First-principles data

Within r2SCAN+rVV10, a neutral N atom on Si's site in clean Si(001)-(2×1) under −1.5% biaxial strain (2.29 nm² cell) (remark: includes a rearrangement of the surface) is found to have a mean N–host bond length ⟨d⟩ at a site in the outermost atomic layer of 1.81 angstrom, a mean N–host bond length in the third atomic layer (between the dimer rows) of 1.83 angstrom, a mean N–host bond length in the third atomic layer (under a dimer row) of 1.94 angstrom, a mean N–host bond distance at a fourth-layer site between the dimer rows of 1.83 angstrom, an average length of the N–host bonds in the fourth atomic layer, directly beneath a dimer row of 1.81 angstrom and an average bond length between a N atom in the sixth atomic layer and its host neighbors of 2.00 angstrom.
The reaction N (adatom) + As (top layer) → N (top layer) + As (adatom) (incorporation of an adatom) on clean InAs (110) (1.57 nm² cell) was studied in r2SCAN+rVV10, where its d_avg(N–host) for the N adatom's bonds equals 1.92 angstrom.
A neutral N atom on Si's site in H-saturated 3C-SiC(001) (2×1) surface (1.52 nm² cell) was studied in r2SCAN+rVV10 (remark: includes a rearrangement of the surface), where its mean N–host bond length ⟨d⟩ at a site in the outermost atomic layer equals 1.75 angstrom and its mean N–host bond length in the third atomic layer (under a dimer row) equals 1.55 angstrom.